DFT results

According to r²SCAN+rVV10//rev-vdW-DF2, P2* → 2 P* on Mo(110) (remark: the same calculation in rev-vdW-DF2 missed its lab check; no saddle was found on the path) has an E_max(proposed path) − E(adsorbed reactant) of 0.00 eV.